## Nb5Zn (Cmmm)
HSE03 results
electronic density of states near the Fermi level (within about 0.4 eV): 0.870 states/eV per atom
Hill shear modulus: 49.32 GPa
Young's modulus (Voigt–Reuss–Hill average): 134.8 GPa
max. Γ phonon freq. (computed cell): 235.7 cm^-1
Poisson's ratio ν$_{H}$ in the Hill approximation: 0.367
polycrystalline longitudinal elastic wave velocity v$_{l}$: 5.261 km s⁻¹

## diphosphorus pentaselenide (P$_{2}$Se$_{5}$) (Fdd2, orthorhombic), on the lattice of As2Se5
DFT (PBEsol) results
lowest optical-branch frequency at the BZ center (negative for an imaginary mode): 10.03 cm^-1
mean high-frequency relative permittivity: 5.099
long-wavelength index of refraction (isotropic average): 2.258

## KNa$_{4}$Cl$_{5}$ (R$\bar{3}$m, rhombohedral)
r²SCAN+SOC results
E$_{f}$: -2.1 eV/atom

## NbCdBr$_{4}$ (C2/m, monoclinic)
HSE06+D3(BJ) results
E$_{f}$: -0.8 eV/atom

## zinc molybdenum oxide (ZnMoO$_{4}$) (P2$_{1}$/c, monoclinic)
DFT (PBEsol) results
conduction-band effective mass: 2.77 m₀

## ZrRuIrAl (F$\bar{4}$3m, cubic)
r2SCAN meta-GGA results
remark: without LO-TO splitting
highest Γ-point phonon frequency: 284 cm^-1

## Ba$_{2}$MgSe$_{3}$ (Immm, orthorhombic)
DFT-LDA results
remark: doubtful: it includes the strain energy of another functional's geometry
E$_{f}$: -1.7 eV/atom

## RbTlPb2Cl6 (R3)
AM05 results
conduction-band effective mass: 0.84 m₀

## TaNbWMo$_{3}$ (Pm, monoclinic)
r2SCAN meta-GGA results
crystal density: 12.62 g cm⁻³
average nearest-neighbour interatomic distance: 2.751 Å
lattice parameter a: 4.524 Å
lattice parameter b: 3.195 Å
lattice parameter c: 7.152 Å
cell angle beta (conventional cell): 108.4 deg

## La$_{2}$InFeO$_{6}$ (R$\bar{3}$, rhombohedral)
MS-PBEl results
remark: not the ground state
highest spin magnetic moment among all atomic sites: 2.804 Bohr magnetons

## HfNbN2 (Pmmn)
OFR2 results
remark: doubtful: it includes the strain energy of another functional's geometry
E$_{f}$: -1.6 eV/atom

## BaHfAs$_{2}$O$_{8}$ (P$\bar{3}$, trigonal)
DFT (PBEsol) results
elastic constant C$_{33}$: 72.86 GPa
elastic constant C$_{44}$: 36.43 GPa
Poisson's ratio ν$_{H}$ in the Hill approximation: 0.170
polycrystalline longitudinal elastic wave velocity v$_{l}$: 3.654 km s⁻¹
transverse wave speed c$_{T}$ in a polycrystalline solid: 2.305 km s⁻¹
θ$_{D}$ from the mean sound velocity: 303.2 K

## Mn$_{2}$PtGe (P4/mmm, tetragonal), -1.2% uniaxial strain along [100]
HSE06 hybrid DFT results
lowest optical-branch frequency at the BZ center (negative for an imaginary mode): 86.08 cm^-1

## Y$_{2}$Zr$_{2}$ZnCd$_{3}$ (I4mm, tetragonal)
DFT (PBEsol) results
volume: 22 Å³ per atom

## YHfCu (P4/nmm)
MACE-MPA-0 (machine-learned potential) results
remark: without LO-TO splitting
highest Γ-point phonon frequency: 192 cm^-1

## MnCoNi$_{3}$ (Cm, monoclinic)
DFT (PBEsol) results
magnetization M: 1.3 μB/atom

## Pt$_{4}$SeS$_{3}$ (I$\bar{4}$2m, tetragonal)
r2SCAN meta-GGA results
E$_{f}$: -0.5 eV/atom

## silicon(IV) selenide (SiSe$_{2}$) (I$\bar{4}$2d, tetragonal), +1.2% biaxial strain in the (001) plane
r2SCAN meta-GGA results
lowest optical-branch frequency at the BZ center (negative for an imaginary mode): 70.55 cm^-1
direction-averaged lattice contribution to the thermal conductivity at 300 K: 6.869 W/(m·K)
κ$_{ph}$(300 K) perpendicular to the c axis: 6.498 W/(m·K)
lattice thermal conductivity κ$_{L}$ along c at 300 K: 7.613 W/(m·K)
lattice thermal conductivity (κ$_{xx}$ + κ$_{yy}$ + κ$_{zz}$)/3 at 300 K with one isotope per element: 7.205 W/(m·K)

## Mg$_{2}$HgZn$_{2}$Se$_{5}$ (R3m, rhombohedral), +2% uniaxial strain along [11-20]
PET-OMat-S+D3(BJ) (machine-learned potential) results
volume: 25 Å³ per atom

## Sr$_{2}$HgO$_{3}$ (R$\bar{3}$m, rhombohedral), on the lattice of Ba2HgO3
r2SCAN meta-GGA results
calculated lowest direct band-gap energy E$_{dir}$: 2.296 eV

## CsCuCdSe$_{2}$ (Cmme, orthorhombic)
r2SCAN meta-GGA results
mean high-frequency relative permittivity: 4.951
long-wavelength index of refraction (isotropic average): 2.225

## ScInAl2N4 (P2/m), +2% biaxial strain in the (001) plane
r2SCAN meta-GGA results
lattice parameter a: 5.363 Å
lattice parameter b: 3.123 Å
lattice parameter c: 5.311 Å
crystal density: 5.347 g cm⁻³
average nearest-neighbour interatomic distance: 2.136 Å
minimum distance from In to its nearest neighbors: 2.273 Å

## K$_{2}$Tl$_{3}$InCl$_{6}$ (C2, monoclinic), on the lattice of K2Tl3InBr6
HSE06 hybrid DFT results
calculated bandgap: 3.8 eV

## Ag$_{2}$Zn$_{3}$ (R$\bar{3}$m, rhombohedral)
r2SCAN meta-GGA results
volume: 15 Å³ per atom

## KBa$_{2}$BiO$_{5}$ (Immm, orthorhombic), -2% biaxial strain in the (010) plane
DFT (PBEsol) results
lowest optical-branch frequency at the BZ center (negative for an imaginary mode): -38.46 cm^-1
mean high-frequency relative permittivity: 4.294
long-wavelength index of refraction (isotropic average): 2.072

## CaMoN$_{2}$ (P6$_{3}$/mmc, hexagonal)
SevenNet-0 (machine-learned potential) results
bulk modulus B: 371 GPa

## CsAuZrF$_{6}$ (C2, monoclinic)
PET-MAD-S 1.6 (machine-learned potential) results
E$_{f}$: -3.0 eV/atom

## Nb4As3P (C2)
PET-OMAD-S (machine-learned potential) results
volume: 17 Å³ per atom

## LiTiPdIn (F$\bar{4}$3m, cubic)
PBEsol+DMFT results
calculated bandgap: 0.5 eV

## FrGaS2 (C2/c)
PET-MAD-S 1.6+D3(BJ) (machine-learned potential) results
lowest optical-branch frequency at the BZ center (negative for an imaginary mode): 31.45 cm^-1

## GaAlAsSb (Pmc21)
r2SCAN meta-GGA results
E$_{f}$: -0.4 eV/atom

## BaCaS$_{2}$ (R$\bar{3}$m, rhombohedral), -0.8% biaxial strain in the (0001) plane
PET-MAD-S 1.6 (machine-learned potential) results
ΔE vs. the undeformed cell: 1.040 meV/atom
mean in-plane stress σ$_{∥}$ (positive = tensile): -0.746 GPa